Simulation summary

r2SCAN run on Y5RhS4 in I4/mmm, #139 finished: resistivity times mean free path along worst axis = 38.8 ×10⁻¹⁶ Ω m²